When scandium arsenide (ScAs) (No. 194) is calculated with SG4, the near-Fermi-level density of states (DOS, window half-width ≈ 0.4 eV) is 0.192 states/eV per atom.